DFT results

Crystal, Symmetry, System, Theory, Result
HfZrO4, Pc, "Mg on Hf's site next to N on O's site, polar orthorhombic phase, Hf and Zr in alternate (001) planes, charge +3, at a 3-fold site of O, C1 symmetry", HSE06 at r2SCAN's lattice, average N–O bond length over 2 bonds to the defect N 1.244 Å
ferroelectric orthorhombic hafnia, -, "Sr_Hf-N_O, net charge +2, oxygen site of coordination number 3, defect symmetry C1", RPBE at r2SCAN's lattice, average N–O bond length over 2 bonds to the defect N 1.368 Å
hexagonal La2O3, P-3m1, "N on O's site next to a vacancy of La, charge +2, at a 4-fold site of O, C1 symmetry", DFT (r2SCAN), average N–O bond length over 2 bonds to the defect N 1.262 Å; total magnetic moment (spin contribution) 0 μB